Computed values

According to HSE06, diyttrium trisulfide (space group Pnma) has a calculated electronic band gap of 1.6 eV. Experiment gives Y2S3 (monoclinic, P21/m) a band gap of 2.58 eV.